NaS (P31m), neutral Na interstitial, 36-atom cell, S-rich by MACE-MPA-0 (machine-learned potential) => defect formation enthalpy ΔHf 1.31 eV
RuCoNiAl6 (P3m1) by PBEsol => a-axis lattice constant 4.021 Å, c lattice constant 9.857 Å, density ρ 4.579 g/cc, ⟨dNN⟩ 2.434 Å, shortest interatomic distance 2.407 Å
InGaAl2O6 (Cm) by PBE+D3(BJ) (remark: doubtful: it includes the strain energy of another functional's geometry) => formation enthalpy -2.31 eV atom⁻¹
Al2CTe (R3m), point defect Ga_Al (4-fold site), substituted fraction x = 1/32 by PBEsol => a-axis lattice constant 3.613 Å, c lattice constant 20.05 Å, average distance from the dopant site to its nearest neighbor 1.956 Å, relative change in volume per atom 0.039 %